Computed values

1. PtAu [P4/mmm], +1% biaxial strain in the (110) plane: PBEsol (remark: without LO-TO splitting) highest-frequency Γ mode without LO–TO splitting 174 cm⁻¹
2. Ce-Mg compound CeMg [Pm3̄m, No. 221], +2.4% uniaxial strain along [001], other dimensions held: PW91 (remark: without LO-TO splitting) highest-frequency Γ mode without LO–TO splitting 208 cm⁻¹
3. TiSiO4 [P-6m2], +3% uniaxial strain along [1-100], other dimensions held: LDA (remark: without LO-TO splitting) highest-frequency Γ mode without LO–TO splitting 1161 cm⁻¹
4. CsRbFCl [P4/mmm]: PET-MAD-S 1.6 (machine-learned potential) (remark: without LO-TO splitting) highest-frequency Γ mode without LO–TO splitting 174 cm⁻¹
5. Pt₂Ni₂SiGe₃ [Pm, No. 6]: MACE-MPA-0 (machine-learned potential) (remark: without LO-TO splitting) highest-frequency Γ mode without LO–TO splitting 310 cm⁻¹
6. ReO3-type WO₃, -1% uniaxial strain along [001]: PBEsol (remark: without LO-TO splitting) highest-frequency Γ mode without LO–TO splitting 623 cm⁻¹
7. CoCu3Al5 [P2/m]: SevenNet-0 (machine-learned potential) (remark: without LO-TO splitting) highest-frequency Γ mode without LO–TO splitting 391 cm⁻¹
8. Pd-Cu-Sn compound Pd₂CuSn [Pmm2, No. 25]: MACE-MPA-0 (machine-learned potential) (remark: without LO-TO splitting) highest-frequency Γ mode without LO–TO splitting 190 cm⁻¹